First-principles data

At the r2SCAN level, the P(i) defect in TaN in P-6m2, No. 187 (most stable site, P takes a site of N and pushes that atom out, P next to 1 N and 6 Ta, host N displaced off the lattice sites) shows a P LVM energy (lowest of 3 modes, fixed host) of 57 meV, a second-lowest of the three local vibrational mode energies of P (host atoms fixed) of 60 meV and a highest P vibrational frequency ħω in the rigid-lattice approximation of 68 meV.
At the r2SCAN level, interstitial P (P(i)) diffusion in Al in Fm-3m, No. 225 (at the highest saddle for diffusion in three dimensions, P next to 4 Al) shows a vibrational quantum of P for the lower of two modes orthogonal to the reaction coordinate (rigid host) of 44 meV and a higher vibrational energy ħω of P perpendicular to the migration path (host atoms fixed) of 44 meV.